Formula  Symmetry  System  Method  Remark  Result
isolated slab with 4 metal-atom layers built from bulk ferroelectric Pca21 ZrO$_2$ in the (001) orientation  -  polar along c, each face carrying 2 H$_2$O per 27 Å² cell, with 1 H⁺ fewer on the positive face and 1 more on the negative face  HSE06 on r2SCAN+rVV10 geometries  not checked against measurements; sensitive to the arrangement of H; the k-mesh can miss a band edge  ionisation energy (polarization's positive face) 6.80 eV; ionisation energy (polarization's negative face) 6.34 eV; electron affinity (polarization's positive face) 1.28 eV; electron affinity (polarization's negative face) 0.81 eV; computed band gap (counting any surface states) 5.52 eV
gas-phase reaction GeCl(OH)3 → Ge(OH)3 + Cl  -  -  PBE0-D3(BJ)  -  bond dissociation enthalpy at 298 K 396.9 kJ/mol; reaction entropy at 298 K and 1 bar 138 J/(mol K)
non-crystalline In–Ga–Zn oxide with [In]:[Ga]:[Zn] = 5:1:3  -  O atom (bonded to 1 In, 1 Ga and 2 Zn; 3.20 Å from the defect) at an O vacancy holding two H (charge +2; as one H on metal and a hydroxyl; the missing O was bonded to 3 In and 1 Ga; nearest metals Ga at 1.8 Å, In at 2.3 Å, In at 2.3 Å, In at 2.3 Å and In at 3.5 Å)  r2SCAN  such values missed their lab check; a learned potential made the glass  quadrupole coupling C_Q of ¹⁷O 3.14 MHz; field-gradient asymmetry η 0.06
gas-phase dissociation SbH2(NMe2)⁺ → SbH(NMe2)⁺ + H  -  -  ωB97M-V//ωB97X-D3(BJ)  not checked against measurements  dissociation energy at 0 K 1.85 eV
polar orthorhombic (Pca21) ZrO2 with Sn on 25% of the cation sites  -  stress-free, one quasi-random Zr24Sn8O64 cell  LDA  not checked against measurements; uncertain, as one strain is very soft  Hill bulk modulus 166 GPa; Hill shear modulus 97 GPa
a free-standing (110) film of 16 cation layers cut from rock salt (Fm-3m) AlN  -  bare  r2SCAN+rVV10  not checked against measurements  effective coordination number in cation layer 7 (counted from the surface, mean of both faces) 6.0; effective coordination number in cation layer 8 (counted from the surface, mean of both faces) 6.0
non-crystalline In–Ga–Zn oxide with [In]:[Ga]:[Zn] = 1:2:1  -  O atom (bonded to 1 In, 1 Ga and 1 Zn; 3.64 Å from the defect) at interstitial H (charge -1; as a hydroxyl; nearest metals Ga at 2.4 Å, In at 2.5 Å, Ga at 2.8 Å, Ga at 2.9 Å and In at 3.0 Å)  r2SCAN  not checked against measurements; a learned potential made the glass; it may ionize in a larger cell; metals trap two of the electrons, and in HSE06 such forms are almost never as stable as charge +1; includes a lasting rearrangement of the glass; without the cell's charged background, about 0.2 eV higher per unit of positive charge; with the core hole its sign may differ  initial-state O 1s binding-energy shift (relative to its element's mean in the defect-free film) -0.35 eV; initial-state O 1s binding-energy shift (relative to the same atom without the defect) 0.17 eV
Zr3Au2Al  Fd-3m  r2SCAN structure  PBEsol + Boltzmann transport with a constant mean free path  the same calculation in r2SCAN missed its lab check  ordinary weak-field Hall coefficient at 295 K (negative if electron-like) 4.81 ×10⁻¹⁰ m³/C
the gas-phase abstraction Ru(EtCp)(dmpd) + OH → Ru(cyclo[C(CH2CH2)CHCHCHCH])(dmpd) + H2O  -  dmpd: 2,4-dimethylpentadienyl  transition-state theory with Eckart tunneling on r2SCAN-D4//ωB97X-D3(BJ)  not checked against measurements; overstated, as the saddle lies below the reactants; the pair may be trapped as a complex  log10 of the rate constant in cm³ molecule⁻¹ s⁻¹ (100 °C, high-pressure limit) -9.3; log10 of the rate constant in cm³ molecule⁻¹ s⁻¹ (200 °C, high-pressure limit) -9.5; log10 of the rate constant in cm³ molecule⁻¹ s⁻¹ (300 °C, high-pressure limit) -10.0; log10 of the rate constant in cm³ molecule⁻¹ s⁻¹ (400 °C, high-pressure limit) -10.5
Si  Fd$\bar{3}$m, no. 227  recoiling Si atom, primary knock-on atom with 4 bonds to Si, given 13.1 eV of kinetic energy along [-0.46 -1 -0.53], 60° from head-on with a bonded neighbor, aimed 0.8 Å wide of the Si atom 4.4 Å ahead, one 144-atom simulation at 0 K  HSE06 on r2SCAN geometries  not checked against measurements  potential energy over the perfect crystal's (at the trajectory's highest frame) 11.68 eV
one Ta-for-Si substitution 4.4 Å deep in C54-type TiSi$_2$(111) with Si termination  -  lattice constants ordered a < b < c  BEEF-vdW on rescaled rev-vdW-DF2 geometries  the same calculation in rev-vdW-DF2 missed its lab check on pure metals; the clean surface is partly reconstructed  substitution energy (Ta taken from solid Ta, Si returned to solid Si) 1.55 eV
the reaction Ti(CH3)2Cp2(g) + 7/2 [Al(N(CH3)2)3]2(g) → Al3Ti(s) + 2 Al(N(CH3)2)2(CH3)(g) + 2 AlCp(g) + 17 CH3NCH2(g) + 17/2 H2(g)  -  -  r2SCAN+rVV10//rev-vdW-DF2  this method missed its lab check, putting depositions too far uphill  electronic reaction energy 36.60 eV; reaction free energy with each gas at 1 bar (200 °C) 14.03 eV; reaction free energy with each gas at 1 bar (300 °C) 10.03 eV; reaction free energy with each gas at 1 bar (400 °C) 6.03 eV
one Rh atom on free-standing monolayer 1H-MoS2 with Nb in place of one Mo  -  where it lands  r2SCAN+rVV10  this method missed its lab check  distance from the sheet's mid-plane 2.81 Å
gas-phase reaction Mg(dmap)2 + H2O → Mg(OH)(dmap) + Hdmap  -  dmap: 1-dimethylamino-2-propoxo  r2SCAN-D4//PBE0-D3(BJ)  not checked against measurements; the saddle lies below the separated products; the reactants first form a complex; the barrier from the reactants' complex may be much higher  activation enthalpy at 298 K (one step, from separated reactants) -83.0 kJ/mol
BOCH(CH$_2$N(CH$_3$)$_2$)(CH$_3$)* + H* formation from BHOCH(CH$_2$N(CH$_3$)$_2$)(CH$_3$)* on a (111)-oriented Ni surface  -  -  harmonic transition-state theory on optB88-vdW//rev-vdW-DF2  the same calculation in rev-vdW-DF2 missed its lab check on barriers  log10 of the forward rate constant in s⁻¹ (200 °C) 12.6; log10 of the forward rate constant in s⁻¹ (300 °C) 12.8; log10 of the forward rate constant in s⁻¹ (400 °C) 13.0; log10 of the backward rate constant in s⁻¹ (300 °C, per site at unit coverages) 9.3
aqueous cleavage of the Si-N bond of Si(OH)3-NH2 (a cluster model of silicon nitride) by water (helped by NH4⁺)  -  microsolvated by 3 extra waters, 1 mol/L etchant, associative route  B3LYP-D4/C-PCM  this method missed its lab check; ωB97M-V's Si-N barriers are far below those from measured etch rates  Gibbs energy rise at 25 °C (between the two points that set ωB97M-V's barrier) 39.7 kJ/mol
Ga-O hydrolysis step in acidic wet etching of Ga$_2$O$_3$ (modeled by the GaF$_2$(H$_2$O)-OGa(OH)$_2$(H$_2$O) cluster) with aqueous H$_3$O⁺  -  with 3 extra water molecules treated explicitly, 1 mol L⁻¹ etchant, via hydrolysis  PBE0-D3(BJ)/SMD//B3LYP-D4  this method missed its lab check; the metal has fewer neighbors than in many solids, so may react far more easily than its film; the metal may hold too few waters; ωB97M-V's barriers on metals are below measured ones; forms with a further bridge, which can be much lower, were left out  Gibbs energy barrier at 25 °C (largest rise from the reactants or any minimum reached first) 32.0 kJ/mol; log10 of the Eyring rate per bond in s⁻¹ (25 °C, 1 mol/L of etchant) 7.2
surface reaction between RuF₅* and AlH₂* giving RuF₄* and AlH₂F* on ruthenium (0001)  -  -  harmonic transition-state theory on rev-vdW-DF2  this method missed its lab check on barriers; further bonds break past the saddle  log10 of the forward rate constant in s⁻¹ (200 °C, per site at unit coverages) 11.9; log10 of the forward rate constant in s⁻¹ (300 °C, per site at unit coverages) 11.9; log10 of the forward rate constant in s⁻¹ (400 °C, per site at unit coverages) 11.9; log10 of the backward rate constant in s⁻¹ (300 °C, per site at unit coverages) -7.8
InGaZnO$_4$ in the amorphous state  -  O atom (bonded to 3 Ga; 2.81 Å from the defect) at interstitial H (charge -1; as a hydroxyl; nearest metals Zn at 2.4 Å, Ga at 2.5 Å, Ga at 2.5 Å, In at 2.7 Å and Zn at 3.2 Å)  r2SCAN  not checked against measurements; a learned potential made the glass; metals trap two of the electrons, and in HSE06 such forms are almost never as stable as charge +1; includes a lasting rearrangement of the glass; without the cell's charged background, about 0.2 eV higher per unit of positive charge; with the core hole its sign may differ  initial-state O 1s binding-energy shift (relative to its element's mean in the defect-free film) 0.00 eV; initial-state O 1s binding-energy shift (relative to the same atom without the defect) -0.04 eV
formation of MoH(O)(SiH$_3$O)Cl$_2$ from MoO$_2$Cl$_2$ and SiH$_4$ via gas-phase addition  -  -  ωB97X-D3(BJ)  -  Hirshfeld charge on the Mo in the product 0.83 e; Hirshfeld charge on the Si in the product 0.40 e
WO$_3$  P2$_1$/c, no. 14  interstitial H atom  r2SCAN  -  Bader charge of the H atom (defect charge +1) 0.64 e
non-crystalline In–Ga–Zn oxide with [In]:[Ga]:[Zn] = 3:1:2  -  O atom (neighbours In at 2.06 Å (which has 4 O), In at 2.07 Å (5 O), In at 2.17 Å (5 O); 2.08 Å from the defect) at an O vacancy (charge +2; the missing O was bonded to 2 In and 1 Ga; nearest metals In at 2.3 Å, In at 2.4 Å, Ga at 2.6 Å, Zn at 3.4 Å and Ga at 3.5 Å)  LAK ΔSCF on r2SCAN geometries  not checked against measurements; a learned potential made the glass; without the cell's charged background, about 0.2 eV higher per unit of positive charge  core-level O 1s binding-energy shift (relative to its element's mean in the defect-free film) 0.15 eV
L10 TiAl  -  geometry optimized at the r²SCAN level  HSE06 + Boltzmann transport with a constant mean free path  not checked against measurements  transverse orbital magnetoresistance Δρ/ρ (averaged over three axes, with field times mean free path at 100 T nm) 0.61 %; transverse orbital magnetoresistance Δρ/ρ (averaged over three axes, with field times mean free path at 1000 T nm) 18 %; longitudinal orbital magnetoresistance Δρ/ρ (averaged over three axes, with field times mean free path at 100 T nm) 0.41 %; longitudinal orbital magnetoresistance Δρ/ρ (averaged over three axes, with field times mean free path at 1000 T nm) 11 %
4H-SiC/SiO$_2$ heterostructure formed on the polar faces (model no. 4)  -  C atom (bonded to 4 Si at 1.83 to 1.91 Å; 2.7 Å from the defect's centre; 1.4 Å into the 4H-SiC from the interface at the Si face (0001) of 4H-SiC) at a C dangling bond (backed by three Si, a C adatom on the hollow site) (charge -1; 0.4 Å into the amorphous SiO2 from the interface at the Si face (0001) of 4H-SiC) in a stack  HSE06  one small model of the interface  intrinsic-atomic-orbital (IAO) charge of C (ground state) -1.13 e
subsurface O interstitial at the Si-terminated (112) surface of tetragonal WSi$_2$  -  areal oxygen concentration 1.2 nm⁻², lowest-energy configuration with the atom in the first 2.15 Å below the surface  rev-vdW-DF2  a host atom moved far off its site  vibrational frequency of O in the fixed host (lowest of three modes) 285 cm⁻¹; vibrational frequency of O in the fixed host (middle of three modes) 316 cm⁻¹; vibrational frequency of O in the fixed host (highest of three modes) 528 cm⁻¹
bare alpha-Al$_2$O$_3$ (0001)  -  surface Al atom (bonded to 3 O, and to O of the adsorbate; 0.3 Å above the adsorbate-free surface's top heavy atom) beside intact adsorbed H2O, adsorbed at a surface density of 0.73 × 10¹⁴ per cm²  HSE06 ΔSCF on r2SCAN+rVV10 geometries  -  core-level Al 2p3/2 binding-energy shift (relative to the substrate's own line) 0.16 eV
Mg-doped rocksalt ZnO with 4.17% of the cation sites substituted  -  fully relaxed, single Zn$_{46}$Mg$_2$O$_{48}$ SQS  PBEsol  the same calculation in r2SCAN+rVV10 missed its lab check  energy relative to the wurtzite phase 205.5 meV per formula unit
CF$_2$ on Ir(111) with one fcc-hollow O per four surface Ir atoms in a (2×2) arrangement  -  molecular adsorption, coverage 0.98 nm⁻²  r2SCAN+rVV10  not checked against measurements; at best metastable, as a reacted form is lower in r2SCAN+rVV10  adsorption energy (negative if bound) -3.03 eV
cubic Sc$_2$O$_3$  Ia$\bar{3}$, no. 206  Sc monovacancy paired with an interstitial H atom, most favourable atomic arrangement for each defect charge  HSE06  not checked against measurements  lowest principal value of the elastic dipole (positive if it expands the crystal) (charge 0) -2.3 eV; middle principal value of the elastic dipole (positive if it expands the crystal) (charge 0) 8.1 eV; highest principal value of the elastic dipole (positive if it expands the crystal) (charge 0) 11.1 eV
Ni$_2$Al$_3$  P$\bar{3}$m1, no. 164  stoichiometric composition  r2SCAN + transition-state theory with r2SCAN vibrations  this method missed its lab check on diffusion in compounds; leaves out a mechanism that could be faster; a lower path may exist  Arrhenius activation energy at 300 °C of the net-transport (not tracer) diffusivity of Ni (in the basal plane) 3.24 eV; log10 of the net-transport (not tracer) diffusivity of Ni in cm²/s at 100 °C (in the basal plane) -44.2; log10 of the net-transport (not tracer) diffusivity of Ni in cm²/s at 300 °C (in the basal plane) -28.9; log10 of the net-transport (not tracer) diffusivity of Ni in cm²/s at 400 °C (in the basal plane) -24.6; prefactor of the net-transport (not tracer) diffusivity of Ni (in the basal plane) 0.4 cm²/s; activation volume of the net-transport (not tracer) diffusivity of Ni (in the basal plane) -0.01 atomic volumes
e + CH$_2$CN → N + CH$_2$C+ + 2e (dissociative ionization, gas phase)  -  parent molecule: cyanomethyl radical  PBE0-D3(BJ)//ωB97X-D3(BJ)  not checked against measurements  thermochemical threshold energy at 0 K 17.86 eV
Ni(PF$_3$)$_4$* dissociation into Ni(PF$_3$)$_3$* and PF$_3$* on the Al/Ni-terminated NiAl(110) surface  -  -  r2SCAN+rVV10//rev-vdW-DF2  the same calculation in rev-vdW-DF2 missed its lab check  activation barrier from the adsorbed reactant 1.52 eV; energy of the transition state relative to the gas-phase reactant 1.01 eV